Simulation summary

Calculations on KHf3TiN5 (R3m) with DFT-r2SCAN yield an incompressibility of 179 GPa.
With DFT-HSE06, we obtain for AgAlSiO₄ (No. 161) a calculated lowest direct bandgap of 4.21 eV, a calculated Eg (with SOC) of 4.14 eV, a D_calc of 2.95 g/cm³ and a formation energy ΔEcp relative to the most competing phases of 10 meV atom⁻¹.
Calculations on Tb₂ZnS₄ (No. 62) with DFT-HSE06 (remark: 4f levels left out) yield a calculated bandgap energy of 3.30 eV.
With DFT-HSE06, we obtain for NaErGeO4 (Pnma) a D_calc of 5.70 g/cm³ and a formation energy ΔEcp relative to the most competing phases of -36 meV atom⁻¹.
Calculations on BeGeP₂ (No. 33) with DFT-HSE06 yield an average volume per atom of 17.4 Å³ per atom.
With HSE06, as a correction to r2SCAN, we obtain for the (001) surface of LaAsO4 (I41/a) (against: GaN) a HSE06 ionization potential of 8.26 eV and a HSE06 electron affinity of 1.91 eV.
Calculations on Ta₂Cu₂In (No. 129) with DFT-r2SCAN yield an average volume per atom of 16.3 Å³ per atom.
With r2SCAN+rVV10, we obtain for Li3TaSe4 (I-43m) a D_calc of 5.48 g/cm³ and a cohesion energy of 4.17 eV per atom.
With DFT-r2SCAN, we obtain for YInSe2 (R-3m) a magnetic moment per atom of 0.00 μB/atom.
With the study of a defect in DD-RSH-CAM (with r2SCAN+rVV10's lattice and size correction), we obtain for a vacancy on the N sublattice (V_N) in ordered In₀.₅Al₀.₅N (No. 33) a distance of the deepest anion-vacancy transition level from the closest band edge in DD-RSH-CAM of 0.90 eV.
With DFT-HSE06, we obtain for Pb5Ta4O15 (P-3m1) a calculated bandgap energy of 4.01 eV.
Calculations on BeAl₄As₄Te (No. 44) with DFT-r2SCAN yield a calculated lowest direct bandgap of 1.97 eV.
Calculations on CaAcAlHfO₆ (No. 7) with DFT-r2SCAN yield an average volume per atom of 12.2 Å³ per atom.
With DFT-HSE06, we obtain for CdIr₂S₄ (No. 227) a calculated lowest direct bandgap of 2.21 eV and a calculated Eg (with SOC) of 2.14 eV.
Calculations on Ag₂ZrSiO₅ (No. 52) with DFT-HSE06 yield a calculated lowest direct bandgap of 2.64 eV.
Calculations on the (100) surface plane of ordered Mg₀.₇₅Cd₀.₂₅O (No. 31) with DFT-r2SCAN yield a surface formation energy of 1.37 J/m^2.